DFT results

sodium iron fluoride (Na₂FeF₆) (space group I4/mmm, #139) by r2SCAN+U → calculated bandgap 0.29 eV